First-principles data

crystal; space group; case; method; remark; solute–vacancy binding energy (positive = attractive) [eV]
TiC; Fm3̄m, No. 225; osmium diffusion by exchange with a vacancy, on the C sublattice, in a pair with one C vacancy; optB86b-vdW on r²SCAN geometries; not checked against measurements; 0.77
HfN; Fm3̄m, No. 225; beryllium diffusion by exchange with a vacancy, on the N sublattice, in a pair with one N vacancy; RPBE on r²SCAN geometries; not checked against measurements; 0.20
MoN; Pnma, No. 62; osmium diffusion by exchange with a vacancy, replacing molybdenum, paired with a molybdenum vacancy, with b < c < a; r²SCAN; "not checked against measurements; the perfect host can distort, which makes this less sure"; 0.36
RuSi; Pm3̄m, No. 221; potassium diffusion by exchange with a vacancy, on the Ru sublattice, in a pair with one Ru vacancy; r²SCAN; "not checked against measurements; may not be converged with the cell's size"; 0.61
MoP; P6̄m2, No. 187; gallium diffusion by exchange with a vacancy, on the P sublattice, in a pair with one P vacancy; RPBE on r²SCAN geometries; not checked against measurements; 0.00
TiSi₂; Fddd, No. 70; calcium diffusion by exchange with a vacancy, substitutional on the Si site, paired with V_Si, lattice parameters a < b < c; RPBE on r²SCAN geometries; not checked against measurements; 1.36
Ta₂C; P3̄m1, No. 164; titanium diffusion by exchange with a vacancy, on the Ta sublattice, in a pair with one Ta vacancy; RPBE on r²SCAN geometries; not checked against measurements; 0.13
Ti₂CN; I4₁/amd, No. 141; iridium diffusion by exchange with a vacancy, atomically ordered alloy, impurity substituting for titanium and paired with a vacant titanium site; r²SCAN; not checked against measurements; 0.37
AlIr; Pm3̄m, No. 221; tungsten diffusion by exchange with a vacancy, on the Al sublattice, in a pair with one Al vacancy; optB86b-vdW on r²SCAN geometries; "not checked against measurements; may not be converged with the cell's size"; 0.40
Pd₂Si; P6̄2m, No. 189; platinum diffusion by exchange with a vacancy, on the Pd sublattice, in a pair with one Pd vacancy; PBEsol on r²SCAN geometries; not checked against measurements; 0.11
Al₂Au; Fm3̄m, No. 225; titanium diffusion by exchange with a vacancy, on the Al sublattice, in a pair with one Al vacancy; RPBE on r²SCAN geometries; not checked against measurements; 0.04
MoC; P6̄m2, No. 187; tin diffusion by exchange with a vacancy, on the Mo sublattice, in a pair with one Mo vacancy; RPBE on r²SCAN geometries; "not checked against measurements; the host rearranges differently round the pair and the lone vacancy"; 1.05
V2AlC; P63/mmc; La migration by the vacancy mechanism, on Al's site, paired with a vacancy of Al; optB86b-vdW on r²SCAN geometries; "not checked against measurements; may not be converged with the cell's size"; 1.29
NbC; Fm3̄m, No. 225; silver diffusion by exchange with a vacancy, on the C sublattice, in a pair with one C vacancy; PBEsol on r²SCAN geometries; "not checked against measurements; the ideal crystal is unstable in this method"; 0.01
WSi2; I4/mmm; Bi migration by the vacancy mechanism, on Si's site, paired with a vacancy of Si; optB86b-vdW on r²SCAN geometries; "not checked against measurements; may not be converged with the cell's size"; 1.22
TiSi; Pnma, No. 62; zirconium diffusion by exchange with a vacancy, replacing titanium, paired with a titanium vacancy, with b < c < a; r²SCAN; not checked against measurements; 0.05
HfB2; P6/mmm; Ca migration by the vacancy mechanism, on Hf's site, paired with a vacancy of Hf; r²SCAN; "not checked against measurements; may not be converged with the cell's size"; -0.40
Mo₃Si; Pm3̄n, No. 223; aluminum diffusion by exchange with a vacancy, on the Mo sublattice, in a pair with one Mo vacancy; PBEsol on r²SCAN geometries; not checked against measurements; 0.39
RhSi; Pnma, No. 62; nickel diffusion by exchange with a vacancy, Rh sublattice, paired with V_Rh, lattice parameters b < a < c; RPBE on r²SCAN geometries; not checked against measurements; 0.15
Ru2Al3; I4/mmm; Na migration by the vacancy mechanism, on Al's site, paired with a vacancy of Al; PBEsol on r²SCAN geometries; not checked against measurements; 0.28
ZrN; Fm3̄m, No. 225; gallium diffusion by exchange with a vacancy, on the N sublattice, in a pair with one N vacancy; RPBE on r²SCAN geometries; not checked against measurements; 0.16
AlOs; Pm3̄m, No. 221; cobalt diffusion by exchange with a vacancy, on the Os sublattice, in a pair with one Os vacancy; r²SCAN; not checked against measurements; 0.04
TaN; P6̄m2, No. 187; cadmium diffusion by exchange with a vacancy, on the N sublattice, in a pair with one N vacancy; optB86b-vdW on r²SCAN geometries; "not checked against measurements; may not be converged with the cell's size; a structure wasn't relaxed in its final electronic state; the host rearranges differently round the pair and the lone vacancy"; 0.87
NiSi₂; Fm3̄m, No. 225; sodium diffusion by exchange with a vacancy, on the Si sublattice, in a pair with one Si vacancy; r²SCAN; not checked against measurements; 0.06